Calculated properties

According to HISS, low-density amorphous InGaZnO4 (mass density 4.75 g/cm³) containing an F_i defect (fluoride site in the -1 state, cation–F distances 2.19 Å (Zn), 2.22 Å (In), 2.37 Å (Zn), EF at the CB edge, vs. ½F2) (remark: a learned potential made the glass; not checked against measurements; one site in one model) has a defect formation energy, q = -1 of -3.88 eV.

According to RPBE//rev-vdW-DF2, NH2 adsorbed on Ru(0001) precovered with 5.9 NH per nm² (1.02 nm² cell) (remark: the same calculation in rev-vdW-DF2 missed its lab check on clean surfaces; the layer rearranges into a lower form than its reference) has a formation energy relative to NH3(g) and H2(g) of 0.03 eV and a coverage-induced change in adsorption energy from the clean surface (positive if weaker) of 0.21 eV.

According to optB88-vdW//rev-vdW-DF2, MoO(CH2CHCH2)/Mo(321) (remark: the same calculation in rev-vdW-DF2 missed its lab check) has an E_form using solid Mo and CH4, H2O and H2 gases as references of -0.11 eV.